First-principles data

| crystal | space group | case | theory | substitutional energy [eV] |
|---|---|---|---|---|
| CoC$_4$N$_6$ (Co(dca)2) | Pnnm | selenium-for-nitrogen substitution ($\mathrm{Se_{N}}$) (next to 1 C), sublattice concentration 1/24 | HSE06 | 2.19 |
| Sr3B2O6 | R-3c | Si substituting for B, 1 in 8 | HSE06 | 2.26 |